compound & symmetry & method & result \\
\hline
YScGaGe & Amm2 & DFT (r2SCAN) & partial DOS of Y 4d states at EF per eV and Y atom 0.58; partial DOS of Sc 3d states at EF per eV and Sc atom 0.62; partial DOS of Ga 4s states at EF per eV and Ga atom 0.009; partial DOS of Ga 4p states at EF per eV and Ga atom 0.20; partial DOS of Ge 4s states at EF per eV and Ge atom 0.004; partial DOS of Ge 4p states at EF per eV and Ge atom 0.12 \\
MgNi4Ga3 & R-3m & DFT (r2SCAN) & bulk modulus 149 GPa \\